First-principles data

## Ge at the Σ11 (113)[1$\bar{1}$0] symmetric tilt grain boundary of fcc Rh, solute swapped for a Rh atom 1.3 Å from the plane of the boundary, one per 0.84 nm² of boundary area
r²SCAN results
remark: this method missed its lab check
energy change on moving the solute from a substitutional site in bulk Rh to the segregation site: -0.30 eV